Simulation summary

According to MACE-MPA-0 (machine-learned potential), Ba2 O6 Pb1 Sn1 in R3 has a compression modulus of 80 GPa.
According to r2SCAN meta-GGA, Cd1 Mg1 Se4 Zn2 in I-42m has a low-frequency dielectric constant of 8.9.
At the DFT (PBEsol) level, C1 In1 Ti3 in Cmmm shows an electron-phonon mass enhancement parameter λ of 0.284 and an electronic mean free path at T = 300 K of 4.632 nm.
At the r²SCAN+D3(BJ) level, AcAgOSe in P4/nmm (+1% biaxial strain in the (110) plane) shows a V/N of 21.2 Å^3/atom.
At the DFT (PBEsol) level, As2 La3 Se1 in C2/m shows a V/N of 28.1 Å^3/atom.
At the SCAN+rVV10 level, B1 Ca3 O3 Sb1 in P6_3/mmc shows a heat of formation of -2.64 eV per atom.
At the HISS level, Pt7 Zn1 in Fm-3m (remark: without LO-TO splitting) shows a maximum zone-center phonon frequency (no LO-TO splitting) of 213 cm^-1.
According to vdW-DF2, Ba1 Ca1 O6 Sn1 Ti1 in F-43m has a V/N of 14.0 Å^3/atom.
According to r²SCAN+D3(BJ)-ATM, O8 Ti1 Zn6 in Fm-3m (under uniaxial strain of +1.5% in the [111] direction, other dimensions fixed) has a relative permittivity εr (electronic contribution, averaged over directions) of 4.726, a zero-frequency electronic refractive index (directional average) of 2.174 and a birefringence n∥ − n⊥ relative to the optic axis of 0.011.
According to rev-vdW-DF2, ZrRuPtZn in Pmmm has a density of states N(E) averaged over approximately EF ± 0.2 eV of 0.183 states/eV per atom and a mean Fermi velocity ⟨vF⟩ of 5.566 10⁵ m/s.
According to AM05, At1 Cl2 Li3 in Imm2 has a conduction-band effective mass of 0.40 m_0.
According to rVV10, Bi2 F2 S1 Te1 in P3m1 has a hole conductivity effective mass (directional harmonic mean) of 0.655 m_0, a shear modulus (VRH average) of 12.31 GPa, a Hill-averaged Young's modulus of 33.78 GPa, an elastic tensor component C11 of 82.82 GPa and an elastic tensor component C12 of 35.34 GPa.
According to DFT-LDA, Li5 Pt1 in P4/mmm has a density of states N(E) averaged over approximately EF ± 0.2 eV of 0.365 states/eV per atom.
According to HSE06 hybrid DFT, CsRbPdF4 in Pmmm has a lowest optical-branch frequency at the BZ center (negative for an imaginary mode) of 51.77 cm^-1.
According to HSE06+D3, Al2 Se1 Te1 in P-6m2 has a calculated Eg^dir of 2.120 eV.
According to DFT (PBEsol), H1 I1 O1 Sr1 in P6_3mc (biaxially strained by -1% in the (0001) plane) has a V/N of 21.6 Å^3/atom.
At the r2SCAN meta-GGA level, rock salt hafnium nitride (biaxially strained by +1% in the (111) plane) shows a (ρλ)_ab of 6.679 10⁻¹⁶ Ω m², a c-axis resistivity–mean free path product of 6.885 10⁻¹⁶ Ω m², a strain energy Es of 3.563 meV per atom and an average in-plane normal stress (+ tensile, − compressive) of 4.777 GPa.
According to HSE06 hybrid DFT, NaCdAs in F-43m (remark: doubtful: the gap is so narrow that the bands may be inverted) has a hole conductivity effective mass (directional harmonic mean) of 0.055 m_0.
At the SCAN level, Au3 Nb1 Te4 in P-43m (remark: doubtful: it includes the strain energy of another functional's geometry) shows a heat of formation of -0.38 eV per atom.
At the PET-OMat-S (machine-learned potential) level, Sm2ZnGa in P4/mmm shows a lowest optical-branch frequency at the BZ center (negative for an imaginary mode) of 74.84 cm^-1.
At the SevenNet-0 (machine-learned potential) level, Pd1 Ru1 Sc2 in P4/mmm shows a compression modulus of 140 GPa.
According to DFT-LDA, Si2 Sn3 in Imm2 (uniaxial [010] strain of +0.5%) has a density of states N(E) averaged over approximately EF ± 0.2 eV of 0.072 states/eV per atom.
According to r2SCAN meta-GGA, La1 Ni1 Ru1 in Imma has a V/N of 17.5 Å^3/atom.
According to HSE06 hybrid DFT, Au2 Cu2 Sb1 Sn1 in R3m has a V/N of 20.4 Å^3/atom.